DFT results

With DFT-r2SCAN, we obtain for As at the Σ5 (310)[001] symmetric tilt grain boundary in fcc Cu (most stable site, one solute atom per 0.81 nm²) a shortest As-Cu distance from the solute of 2.30 Å, a Bader charge of the As solute of -0.40 e and a Voronoi volume of the As solute of 12.6 Å³.